DFT results

- cluster of 6 Pd atoms on α-cristobalite SiO2(101) terminated by 2.4 OSi(CH3)3 and 2.4 OH groups per square nanometer, most favorable adsorption geometry found, cluster unreacted with the surface: r2SCAN+rVV10 (remark: this method missed its lab check; may include a change of the surface itself; an atom lies within the surface; rests on an intact structure that is metastable against reacting with the surface) Eb/n relative to isolated adatoms (positive = attractive) 0.72 eV, energy to remove one atom from the cluster as an isolated adatom 1.04 eV, fragmentation energy, N → 4 + 2 atoms, both fragments adsorbed 1.68 eV, fragmentation energy, N → 3 + 3 atoms, both fragments adsorbed 2.53 eV
- SiMe3(NHSiMe3) adsorbed on bare monoclinic HfO2(001), coverage 0.95 per nm², reacted: split into SiC3H10N (on Hf) and SiC3H9 (on O), 1 Si-N bond opened: r2SCAN+rVV10 (remark: not checked against measurements; the surface is metastable, as it has a lower form; other products may be lower) reactive adsorption energy relative to the gas-phase molecule (negative = exothermic) -3.08 eV